Computed values

amorphous Si3N4 with 4.3 NH2 and 4.3 NH per nm², reaction N-H* + MoO2Cl2 → N-MoO2Cl* + HCl at a full inhibitor layer of methanesulfonic acid (bound by MeSO3H + NH2* → CH3SO3* + NH3; 3.4 per nm²), less one molecule per cell,, 1.16 nm² cell by r2SCAN+rVV10 (remark: one patch of a glass that a learned potential made; the slab has a lower form) → QTAIM charge of the reacting N atom at the transition state -1.68 e, QTAIM charge of the reacting H atom at the transition state 0.43 e, QTAIM charge of the reacting Mo atom at the transition state 2.51 e, QTAIM charge of the reacting Cl atom at the transition state -0.48 e